Simulation summary

| Crystal | System | Method | Remark | Shortest nonbonded distance from adsorbate N to surface O [Å] | Largest change in C-N bond length on adsorption [Å] |
|---|---|---|---|---|---|
| NMe3 adsorbed on bare α-MoO3(010) | undissociated, 0.77 molecules/nm² | r2SCAN+rVV10 | the gap nearly closes, so it's sensitive to the cell and method | 2.80 | -0.014 |